1. LaMg$_2$Pd (#63), H at an interstitial site (H$_{i}$): r2SCAN meta-GGA change in total magnetic moment of the cell on adding one H atom 0.00 Bohr magnetons